Calculated properties

r2SCAN run on Zr2Sn [I4/mmm] finished: volume = 22.5 Å³/atom
vdW-DF3-opt2 run on HfZn3 [P4/mmm, no. 123] finished: volume = 15.7 Å³/atom